Computed values

At the r2SCAN level, cleavage along the (10-10) plane of hexagonal carborundum (P63mc) (wurtzite phase, interplanar distance 1.77 Å at the cut, each surface terminated by Si and C) (remark: on a k-mesh that may miss the band edges) shows a calculated energy gap Eg with the separation across the cleavage plane rigidly increased by 0.15 Å of 2.71 eV, a calculated energy gap Eg with the separation across the cleavage plane rigidly increased by 0.3 Å of 2.70 eV, a calculated energy gap Eg with the separation across the cleavage plane rigidly increased by 0.45 Å of 2.43 eV, a calculated energy gap Eg with the separation across the cleavage plane rigidly increased by 0.52 Å of 2.23 eV, a calculated energy gap Eg with the separation across the cleavage plane rigidly increased by 0.6 Å of 2.00 eV and a calculated energy gap Eg with the separation across the cleavage plane rigidly increased by 0.8 Å of 1.40 eV. According to HSE06 on r2SCAN geometries, cubic yttrium(III) oxide (Ia-3) (bixbyite structure, uniaxial tension along [100], other stresses relaxed) (remark: past the first instability in r2SCAN; on a coarse k-mesh that may miss the band edges) has a band gap at the r2SCAN maximum stress of 3.80 eV. According to r2SCAN, cubic boron monoarsenide (F-43m) (under (001)[110] shear, all other stress components relaxed) (remark: on a k-mesh that may miss the band edges) has a calculated Eg at 17.5% strain in shear of 0.00 eV, a calculated Eg at 21% strain in shear of 0.00 eV, a calculated Eg at 24.5% strain in shear of 0.00 eV, a calculated Eg at 26.2% strain in shear of 0.00 eV, a calculated Eg at 26.7% strain in shear of 0.00 eV and a calculated Eg at 27.1% strain in shear of 0.00 eV. At the HSE06 on r2SCAN geometries level, an ordered substitutional alloy with Te occupying 1/8 of the N sites in aluminium nitride (P63mc) (wurtzite, charge-neutral Al8N7Te supercell, space group P3m1, uniaxial tension along [0001], other stress components relaxed) (remark: the structure may change to another form before the highest stress; on a coarse k-mesh that may miss the band edges) shows an energy gap Eg at the strain where the r2SCAN stress is largest (top of the filled states to bottom of the empty states, vanishing if the solute adds free electrons or holes) of 0.46 eV. According to r2SCAN, cleavage along the (111) plane of cubic indium monophosphide (F-43m) (split across an interplanar gap of 2.56 Å, exposing indium on one face and phosphorus on the opposite face) (remark: on a k-mesh that may miss the band edges) has a calculated energy gap Eg with the separation across the cleavage plane rigidly increased by 0.15 Å of 0.94 eV, a calculated energy gap Eg with the separation across the cleavage plane rigidly increased by 0.3 Å of 0.80 eV, a calculated energy gap Eg with the separation across the cleavage plane rigidly increased by 0.45 Å of 0.61 eV, a calculated energy gap Eg with the separation across the cleavage plane rigidly increased by 0.6 Å of 0.42 eV, a calculated energy gap Eg with the separation across the cleavage plane rigidly increased by 0.8 Å of 0.19 eV and a calculated energy gap Eg with the separation across the cleavage plane rigidly increased by 1.05 Å of 0.00 eV. According to r2SCAN, an ordered substitutional alloy with Sn occupying 1/16 of the Ge sites in germanium (Fd-3m) (electrically neutral F-43m cell of Ge15Sn, shear loading along [11-2] on (111), fully relaxed apart from the imposed shear) (remark: on a k-mesh that may miss the band edges) has a calculated band gap at 0% shear strain (highest occupied to lowest unoccupied level, zero if the dopant adds carriers) of 0.00 eV, a calculated band gap at 1.4% shear strain (highest occupied to lowest unoccupied level, zero if the dopant adds carriers) of 0.08 eV, a calculated band gap at 3.5% shear strain (highest occupied to lowest unoccupied level, zero if the dopant adds carriers) of 0.15 eV, a calculated band gap at 7% shear strain (highest occupied to lowest unoccupied level, zero if the dopant adds carriers) of 0.00 eV, a calculated band gap at 10.5% shear strain (highest occupied to lowest unoccupied level, zero if the dopant adds carriers) of 0.00 eV and a calculated band gap at 14% shear strain (highest occupied to lowest unoccupied level, zero if the dopant adds carriers) of 0.00 eV. According to HSE06 on r2SCAN+rVV10 geometries, hexagonal tungsten(IV) sulfide (P63/mmc) (polytype 2H, tensile axis [2-1-10], other σij = 0) (remark: the structure may change to another form before the highest stress; on a coarse k-mesh that may miss the band edges) has a band gap at the r2SCAN+rVV10 ideal strength of 0.46 eV. At the r2SCAN level, BeO (P63mc) (wurtzite structure, in shear on (10-10) along [-12-10], other stresses relaxed) (remark: on a coarse k-mesh that may miss the band edges) shows a band gap at the r2SCAN maximum stress of 7.56 eV.